With r²SCAN, we obtain for Cl3 Cu1 Rb1(100) [I4/mcm] (14.1 Å thick) a work function of 6.54 eV.
With r²SCAN, we obtain for P1 Pd1 Ti1(001) [Pnma] (3.6 Å thick) a work function of 3.36 eV.
Calculations on Al3 Co1(0001) [P6$_3$/mmc] (3.7 Å thick) with BEEF-vdW yield a work function of 4.07 eV.
With GGA-PBEsol, we obtain for Ge3 Y1(110) [Cmcm] (3.9 Å thick) a work function of 3.34 eV.